Computed values

MgAgAuGeS₄ (space group I4̄, tetragonal); PBEsol+D3(BJ); energy of formation -0.52 eV/atom
H4SnN2F2 (space group C2/m); HSE06+D3(BJ); energy of formation -1.06 eV/atom
ZrIrZnIn (space group F-43m); TM; energy of formation -0.48 eV/atom
ScRhZnCd₃ (space group R3m, rhombohedral); mBEEF; energy of formation -0.19 eV/atom
CoNi3Si8 (space group Cmmm); PET-OMat-S (machine-learned potential); energy of formation -0.40 eV/atom
ordered Rb₀.₅K₀.₅Cl (space group Fm3̄m, cubic); HSE06; energy of formation -2.01 eV/atom
Ga3Al2P3As2 (space group Imm2); r2SCAN; energy of formation -0.58 eV/atom
Hg₃S₂Se (space group Pmn2₁, orthorhombic); PET-OMAD-S (machine-learned potential); energy of formation -0.19 eV/atom
CaAuO₂ (space group C2/m, monoclinic); r2SCAN+D3(BJ)-ATM; energy of formation -1.74 eV/atom
ordered InGaTe₁.₅Se₁.₅ (space group Cm, monoclinic); PBEsol+D3(BJ) (remark: doubtful: it includes the strain energy of another functional's geometry); energy of formation -0.35 eV/atom
Sc₆YN₇ (space group I4/mmm, tetragonal); PBEsol; energy of formation -2.00 eV/atom
FeCo (space group Amm2, orthorhombic); PBEsol (remark: doubtful); energy of formation 0.06 eV/atom
Si₃P₄ (space group P6₃/m, hexagonal); r2SCAN+SOC; energy of formation 0.05 eV/atom
Hf₂NbAlC₄ (space group Pmmm, orthorhombic); HSE06 (remark: doubtful: it includes the strain energy of another functional's geometry); energy of formation -0.57 eV/atom
In₂SSe₂ (space group Imm2, orthorhombic); PBEsol+D3; energy of formation -0.57 eV/atom
MoPdNi2Ge2 (space group P4mm); rev-vdW-DF2 (remark: doubtful: it includes the strain energy of another functional's geometry); energy of formation -0.24 eV/atom
MgZnO2 (space group P-4m2); r2SCAN; energy of formation -2.23 eV/atom
SrPbCu₂As₂ (space group P3̄m1, trigonal); HSE06; energy of formation -0.50 eV/atom
Mg2Sc2Cu3 (space group R-3m); r2SCAN; energy of formation -0.15 eV/atom
HfZrN (space group P3m1, trigonal); HSE06; energy of formation -1.30 eV/atom
Cu₂YGaSe₄ (space group I4̄2m, tetragonal); MACE-MPA-0+D3(BJ) (machine-learned potential); energy of formation -0.71 eV/atom
HfIr₂ (space group Cmmm, orthorhombic); HSE06; energy of formation -0.99 eV/atom
Mg₃HgZn₂S₂Se₄ (space group P1, triclinic); PET-OMat-S+D3(BJ) (machine-learned potential); energy of formation -0.91 eV/atom
Li₂CdSnSe₂Te₂ (space group C2, monoclinic); SevenNet-0 (machine-learned potential); energy of formation -0.70 eV/atom
Ti₃AlN₄ (space group Pm3̄m, cubic); HSE06 (remark: doubtful: it includes the strain energy of another functional's geometry); energy of formation -1.63 eV/atom
CaPbSe₂ (space group P4/mmm, tetragonal); HSE06 (remark: doubtful: it includes the strain energy of another functional's geometry); energy of formation -1.40 eV/atom
ordered Cd₀.₆Mg₀.₄Te (space group Imm2, orthorhombic); PET-OMat-S+D3(BJ) (machine-learned potential); energy of formation -0.53 eV/atom
ordered Hg₀.₂₅Cd₀.₇₅Se₀.₅Te₀.₅ (space group Amm2, orthorhombic); r2SCAN; energy of formation -0.54 eV/atom
HfSn₃Zr₄N₂ (space group Fmmm, orthorhombic); rev-vdW-DF2 (remark: doubtful: it includes the strain energy of another functional's geometry); energy of formation -0.48 eV/atom
YScGe2O7 (space group C2); mBEEF (remark: doubtful: it includes the strain energy of another functional's geometry); energy of formation -2.89 eV/atom
ordered Cs₂.₅Rb₀.₅AuBr₂ (space group C2, monoclinic); WC (remark: doubtful: it includes the strain energy of another functional's geometry); energy of formation -1.29 eV/atom
Hf₃Te (space group Pm3̄n, cubic); PET-OMAD-S (machine-learned potential); energy of formation -0.26 eV/atom